DFT results

| Crystal | Space group | System | Method | Remark | γ_surf [J/m2] |
|---|---|---|---|---|---|
| tetragonal Cd₄Mn₅SbTe₈ | I4̄m2 | (211) surface plane | r2SCAN+rVV10 | - | 0.49 |
| Sc2WB6 | R-3m | (11-23) surface | r2SCAN meta-GGA | - | 2.86 |
| tetragonal GeTe₃ | P4/mmm | (102) surface plane | r2SCAN+rVV10 | perhaps lowered by a distortion | 0.25 |
| NaVCl6 | C2/c | (021) surface | r2SCAN+rVV10 | - | 0.18 |
| tetragonal CaLaPt | P4/mmm | (210) surface plane | r2SCAN meta-GGA | - | 0.79 |
| TiBeGe | P63/mmc | (20-23) surface | r2SCAN meta-GGA | - | 1.77 |
| HfWRe2N6 | C2221 | (112) surface | r2SCAN meta-GGA | may be polar | 2.46 |
| Tc5BeSi2 | I4/mcm | (100) surface | r2SCAN meta-GGA | - | 2.84 |
| LaSiN2H | Pca21 | (210) surface | GGA-PBEsol | - | 1.32 |
| tetragonal LiThSb₂ | I4/mmm | (001) surface plane | r2SCAN+rVV10 | - | 0.91 |
| majindeite (Mg₂Mo₃O₈) | - | (0001) surface plane | r2SCAN meta-GGA | may be polar | 1.33 |
| hexagonal Co₂P | P6̄ | (111) surface plane | r2SCAN meta-GGA | - | 1.68 |
| orthorhombic TbNiSi₂ | Cmcm | (111) surface plane, non-spin-polarized | r2SCAN meta-GGA | - | 1.60 |
| rhombohedral K₆Mg₃As₄S₁₃ | R3c | (101̄1) surface plane | r2SCAN meta-GGA | - | 0.39 |
| tetragonal AlGe₂As | I4̄2d | (114) surface plane | r2SCAN meta-GGA | - | 0.79 |
| monoclinic Ag₂SiTe₃ | Cc | (101) surface plane | r2SCAN meta-GGA | - | 0.27 |
| VSi2 | Fddd | (111) surface | r2SCAN meta-GGA | - | 2.09 |
| V2Mo3H | I-4m2 | (107) surface | GGA-PBEsol | - | 3.00 |
| In4AsP3 | Pmn21 | (230) surface | r2SCAN+rVV10 | - | 0.73 |
| orthorhombic FeAsP | Pmn2₁ | (011) surface plane, non-spin-polarized | r2SCAN meta-GGA | may be polar | 1.83 |
| monoclinic Li₅Al₁₀Nb₃V₂N₂₀ | P2₁ | (101) surface plane | r2SCAN meta-GGA | - | 1.73 |
| SnS2 | R-3m | (0001) surface | r2SCAN+rVV10 | - | 0.14 |
| monoclinic TlBi₃Te₂I₆ | C2 | (021) surface plane | r2SCAN+rVV10 | - | 0.26 |
| half-Heusler TaFeSb | F-43m | (100) surface, no spin | r2SCAN meta-GGA | - | 2.57 |